{"compound": "Fe3RuAl8", "space_group": "Immm, No. 71", "method": "LDA", "energy relative to the composition-weighted average of RuAl2 and FeAl2 in their I4/mmm forms [meV atom⁻¹]": 13.72}